Simulation summary

amorphous InGaZnO₄ with a low mass density of 4.75 g cm⁻³, In atom (bonded to 5 O; 3.74 Å from the defect) at an O vacancy holding two H (charge +2; as one H on metal and a hydroxyl; the missing O was bonded to 2 In, 1 Ga and 1 Zn; nearest metals Zn at 2.0 Å, Ga at 2.1 Å, In at 2.6 Å, In at 2.7 Å and Ga at 3.3 Å)
functional: DFT (r2SCAN)
remark: not checked against measurements; a learned potential made the glass; without the cell's charged background, about 0.2 eV higher per unit of positive charge; with the core hole its sign may differ
In 1s binding energy shift without final-state effects, relative to the In average in the defect-free film: 0.25 eV
In 1s binding energy shift in the initial-state approximation, relative to the same atom without the defect: 0.09 eV